Calculated properties

* As2 Ba1 O11 Ta2 in R3̄m, #166: hybrid DFT (HSE06) calculated largest energy gap near the Fermi level 4.434 eV, calculated HOMO-LUMO energy gap ΔEHL 4.434 eV
* O6 Pb1 Sn1 Sr2 in P2₁/c, #14: TASK (remark: doubtful) calculated largest energy gap near the Fermi level 1.930 eV
* ordered W₀.₇₅Mo₀.₂₅Se₁.₇₅Te₀.₂₅ in Pm, #6: HISS+SOC calculated largest energy gap near the Fermi level 1.327 eV, calculated HOMO-LUMO energy gap ΔEHL 1.327 eV
* LuGe2TaO8 in I-4, neutral O vacancy (site 2 of 2), 24-atom cell: hybrid DFT (HSE06) calculated largest energy gap near the Fermi level 3.426 eV, calculated HOMO-LUMO energy gap ΔEHL 3.426 eV